| crystal | space group | theory | result |
|---|---|---|---|
| PtPdHf4 | P4/mmm | r2SCAN | elastic constant (C11) 251 GPa; elastic constant (C12) 100 GPa; elastic constant (C13) 126 GPa; elastic constant (C33) 171 GPa; elastic constant (C44) 78.5 GPa; elastic constant (C66) 68.0 GPa |
| C12H8CdN4O2 | P21/c | r2SCAN+rVV10 | elastic constant (C44) 24.0 GPa; elastic constant (C55) 18.3 GPa; elastic constant (C66) 14.9 GPa; elastic constant (C15) 22.6 GPa; elastic constant (C25) 13.7 GPa; elastic constant (C35) 17.5 GPa |
| SnAg2BaTe3Se | P1 | r2SCAN+rVV10 | elastic constant (C24) -4.4 GPa; elastic constant (C25) 3.4 GPa; elastic constant (C26) -1.1 GPa; elastic constant (C34) -1.2 GPa; elastic constant (C35) 3.2 GPa; elastic constant (C36) 0.9 GPa |
| C2H4N8O2Rb2 | P21/c | r2SCAN+rVV10 | elastic constant (C11) 28.2 GPa; elastic constant (C12) 29.5 GPa; elastic constant (C13) 18.2 GPa; elastic constant (C22) 52.2 GPa; elastic constant (C23) 20.7 GPa; elastic constant (C33) 51.6 GPa |
| AgZn4In | F-43m | r2SCAN | elastic constant (C11) 98.7 GPa; elastic constant (C12) 67.5 GPa; elastic constant (C44) 14.2 GPa |
| AlGa3Sc2 | Fmmm | r2SCAN | elastic constant (C11) 114 GPa; elastic constant (C12) 58.4 GPa; elastic constant (C13) 60.2 GPa; elastic constant (C22) 175 GPa; elastic constant (C23) 58.3 GPa; elastic constant (C33) 185 GPa |
| Ag2Mg3Y | P6/mmm | r2SCAN | elastic constant (C11) 86.9 GPa; elastic constant (C12) 33.9 GPa; elastic constant (C13) 46.7 GPa; elastic constant (C33) 109 GPa; elastic constant (C44) 35.2 GPa |
| In4Au2YCa | Amm2 | r2SCAN | elastic constant (C44) 31.7 GPa; elastic constant (C55) 45.0 GPa; elastic constant (C66) 61.4 GPa |
| Mo3FeS4 | P-1 | r2SCAN | elastic constant (C24) 9.3 GPa; elastic constant (C25) 10.5 GPa; elastic constant (C26) -2.1 GPa; elastic constant (C34) -4.3 GPa; elastic constant (C35) 25.5 GPa; elastic constant (C36) -3.1 GPa |
| C2H10F7N2Ta | C2/c | r2SCAN+rVV10 | elastic constant (C46) 2.0 GPa |
| VCrRhIr | Pmmm | r2SCAN | elastic constant (C11) 387 GPa; elastic constant (C12) 184 GPa; elastic constant (C13) 199 GPa; elastic constant (C22) 338 GPa; elastic constant (C23) 171 GPa; elastic constant (C33) 349 GPa |
| Zn5Cu2Ir | I4/mmm | r2SCAN | elastic constant (C11) 212 GPa; elastic constant (C12) 97.3 GPa; elastic constant (C13) 141 GPa; elastic constant (C33) 173 GPa; elastic constant (C44) 106 GPa; elastic constant (C66) 55.9 GPa |
| SnPtGdLi | F-43m | r2SCAN | elastic constant (C11) 150 GPa; elastic constant (C12) 74.6 GPa; elastic constant (C44) 64.9 GPa |
| MgSnP2O8 | C2/m | r2SCAN | elastic constant (C46) 10.2 GPa |
| Sn2RhY | Cmcm | r2SCAN | elastic constant (C11) 176 GPa; elastic constant (C12) 60.1 GPa; elastic constant (C13) 105 GPa; elastic constant (C22) 135 GPa; elastic constant (C23) 68.4 GPa; elastic constant (C33) 135 GPa |
| tin(II) chloride fluoride | Pnma | r2SCAN+rVV10 | elastic constant (C11) 38.9 GPa; elastic constant (C12) 14.4 GPa; elastic constant (C13) 10.7 GPa; elastic constant (C22) 67.6 GPa; elastic constant (C23) 9.5 GPa; elastic constant (C33) 24.9 GPa |
| lead titanate | C2/m | r2SCAN+rVV10 | elastic constant (C44) 29.9 GPa; elastic constant (C55) 50.8 GPa; elastic constant (C66) 58.5 GPa; elastic constant (C15) -42.8 GPa; elastic constant (C25) 14.4 GPa; elastic constant (C35) 5.4 GPa |
| half-Heusler NiErSb | - | r2SCAN | elastic constant (C11) 213 GPa; elastic constant (C12) 48.3 GPa; elastic constant (C44) 57.4 GPa |
| RhLaS3 | Pnma | r2SCAN | elastic constant (C11) 126 GPa; elastic constant (C12) 65.3 GPa; elastic constant (C13) 85.5 GPa; elastic constant (C22) 214 GPa; elastic constant (C23) 61.5 GPa; elastic constant (C33) 140 GPa |
| Ruddlesden-Popper Al2La2SrO7 | I4/mmm | r2SCAN | elastic constant (C11) 292 GPa; elastic constant (C12) 120 GPa; elastic constant (C13) 136 GPa; elastic constant (C33) 230 GPa; elastic constant (C44) 118 GPa; elastic constant (C66) 138 GPa |
| MgNiO3 | Pnma | r2SCAN+U | elastic constant (C44) 81.3 GPa; elastic constant (C55) 149 GPa; elastic constant (C66) 108 GPa |
| CuPd5Y6 | Cmmm | r2SCAN | elastic constant (C44) 31.2 GPa; elastic constant (C55) 31.4 GPa; elastic constant (C66) 37.3 GPa |
| Ni6MnSb | P-6m2 | r2SCAN | elastic constant (C11) 275 GPa; elastic constant (C12) 131 GPa; elastic constant (C13) 121 GPa; elastic constant (C33) 311 GPa; elastic constant (C44) 60.7 GPa |
| FeTaGe | P-62m | r2SCAN | elastic constant (C11) 297 GPa; elastic constant (C12) 118 GPa; elastic constant (C13) 157 GPa; elastic constant (C33) 254 GPa; elastic constant (C44) 135 GPa |